First-principles data

Within r2SCAN+rVV10, the etch step (*O)Si(OH)3 + H2O(g) + H2O(g) → *OH + H2O(g) + Si(OH)4(g) (H2O breaking the last Si-O back bond, with a second H2O as the proton's relay; once the site has reacted with 2 H2O) on silanol-terminated alpha-cristobalite SiO2 (101) surface, 4.9 OH nm⁻², all single silanols (simulation cell with a 1.63 nm² cross-section parallel to the surface) is found to have a zero-point energy correction to the co-adsorption energy of the reactant pair before reaction of 0.23 eV and a zero-point energy correction to the reaction energy, from separated reactants to separated products of -0.02 eV.
Within r2SCAN+rVV10, the etch step *Sr + *OH + HF(g) + H2O(g) → *Sr-F + H2O(g) + H2O(g) (HF turning OH into H2O, with H2O as the proton's relay, with its F going to Sr) on hydroxylated tetragonal SrTiO3(001), SrO-ended, with 3.3 OH that bridge two Sr and 3.3 lattice OH per nm² (1.21 nm² cell) (remark: the surface is metastable, as it has a lower form) is found to have a zero-point energy correction to the co-adsorption energy of the reactant pair before reaction of 0.17 eV and a zero-point energy correction to the reaction energy, from separated reactants to separated products of 0.04 eV.
The etch step (*Si)2(*SiH)SiF + HF(g) + H2O(g) → (*Si)(*SiH)SiF2 + *SiH + H2O(g) (HF breaking the Si-Si back bond, with H2O as the proton's relay) on Si(100)-(2×1), with one H on each dimer atom (1.18 nm² cell) was studied in r2SCAN+rVV10, where its zero-point energy correction to the co-adsorption energy of the reactant pair before reaction equals 0.17 eV and its zero-point energy correction to the reaction energy, from separated reactants to separated products equals 0.02 eV.
The etch step *Zn + *OH + HF(g) + H2O(g) → *Zn-F + H2O(g) + H2O(g) (HF turning OH into H2O, with H2O as the proton's relay, with its F going to Zn) on amorphous InGaZnO4 surface with an OH density of 6.9 nm⁻² (simulation cell with a 1.16 nm² cross-section parallel to the surface) was studied in r2SCAN+rVV10 (remark: one patch of a glass that a learned potential made; the surface is metastable, as it has a lower form), where its zero-point energy correction to the co-adsorption energy of the reactant pair before reaction equals 0.16 eV and its zero-point energy correction to the reaction energy, from separated reactants to separated products equals -0.01 eV.
Within r2SCAN+rVV10, the etch step *Al + *OH + HCl(g) + H2O(g) → *Al-Cl + H2O(g) + H2O(g) (HCl turning OH into H2O, with H2O as the proton's relay) on amorphous Al2O3 with 7.2 OH per nm² (1.11 nm² cell) (remark: one patch of a glass that a learned potential made; the surface is metastable, as it has a lower form) is found to have a zero-point energy correction to the co-adsorption energy of the reactant pair before reaction of 0.17 eV.